First-principles data

Q: What does HSE06 hybrid DFT give for Ba2SO in Cc, #9 (remark: doubtful: two programs disagree under PBEsol)?
A: The ΔE vs. Pnnm order is -25.65 meV/atom.

Task: estimate the rVV10 result for C11H24Cl6Tl2Te2 in P-1, #2.
Answer: hole effective mass mh* harmonically averaged over directions 2.919 m0

Task: estimate the HSE06 hybrid DFT result for BaNbP2 in R-3m.
Answer: lowest q = 0 optical phonon frequency ν_opt (minus sign if imaginary) 88.81 cm⁻¹

Q: What does r2SCAN meta-GGA give for BaPt3Cu2 in P6/mmm?
A: The DOS near EF (about ±0.2 eV) is 0.455 states/eV per atom, the polycrystalline shear modulus in the Voigt-Reuss-Hill approximation is 61.73 GPa, the Hill-averaged Young's modulus is 161.4 GPa, the C11 is 220.2 GPa, the C12 is 96.69 GPa and the C13 is 96.35 GPa.

Q: What does r2SCAN+SOC give for Zr7Mo in P4/mmm, #123?
A: The calculated band gap Eg is 0.00 eV.

Task: estimate the r2SCAN+D3(BJ) result for ordered W0.25Mo0.75S1.5Se0.5 in Imm2, #44 (at 0.5 GPa).
Answer: electron effective mass m* 0.62 m0

Task: estimate the r2SCAN meta-GGA result for Ru8Ag in I4/mmm, #139.
Answer: DOS near EF (about ±0.2 eV) 0.886 states/eV per atom, spin polarisation in the vicinity of the Fermi level -1.50 % and maximum atom-resolved spin moment 0.895 Bohr magnetons

Task: estimate the vdW-DF-cx result for Al2TaC2 in C2/c (remark: doubtful: it includes the strain energy of another functional's geometry).
Answer: formation energy from the elements 0.00 eV/atom